Simulation summary

formula, symmetry, functional, remark, mixing energy relative to Ga3AsP2 and In3AsP2 in the Cmc21 structure [meV atom⁻¹]
In5GaAs2P4, P1, PBE+D3, doubtful: it includes the strain energy of another functional's geometry, 4.933